DFT results

Sc6Cu5Si (#65) by r2SCAN meta-GGA -> elastic constant C44 58.6 GPa, elastic constant C55 61.7 GPa, elastic constant C66 31.3 GPa
TaNiAu (#12) by r2SCAN meta-GGA -> Im ε_inter at ħω = 0.5 eV 18, Im ε_inter at ħω = 0.75 eV 21, Im ε_inter at ħω = 1 eV 22, Im ε_inter at ħω = 1.25 eV 21, Im ε_inter at ħω = 1.5 eV 23, Im ε_inter at ħω = 2 eV 24